First-principles data

Ba$_{3}$(AsO$_{4}$)$_{2}$ (barium orthoarsenate) (R$\bar{3}$m) / HSE06 hybrid DFT / energy to give off O2 5.49 eV per molecule / mass that the first step gives off as O2 4.6 %
Sr2FeAlO5 (Ima2) / r²SCAN+U (remark: the crystal is unstable) / energy to give off O2 6.12 eV per molecule
CaBiO(PO$_{4}$) (P2$_{1}$/c) / r²SCAN+rVV10 (remark: the crystal is unstable) / energy to give off O2 3.64 eV per molecule
Co$_{8}$(AsPO$_{7}$)(P$_{2}$O$_{7}$)$_{3}$ (P1) / r²SCAN+U (remark: the crystal is unstable) / energy to give off O2 2.42 eV per molecule
Co$_{2}$As$_{2}$O$_{7}$ (cobalt(II) pyroarsenate) (Cc) / r²SCAN+U (remark: the crystal is unstable) / energy to give off O2 2.77 eV per molecule